Computed values

Q: What does r2SCAN meta-GGA give for RhIr3Mo8Nb4 [Cm, monoclinic]?
A: The E_f is -0.21 eV per atom.

Q: What does DFT-LDA give for a (10-10)-oriented surface of LuNaO2 [R-3m, rhombohedral] (5.7 Å slab) (remark: doubtful: it includes the strain energy of another functional's geometry)?
A: The E_surf is 2.16 J m⁻².

Task: estimate the HSE06 hybrid DFT result for V3Mo5N8 [P-6m2].
Answer: density of states within about 0.4 eV of the Fermi energy 0.317 states/eV per atom

Task: estimate the r2SCAN meta-GGA result for S-site P (P_S) in TiAg2MgS4 [I-4, tetragonal] (1/16 substitution).
Answer: substitution energy 2.46 eV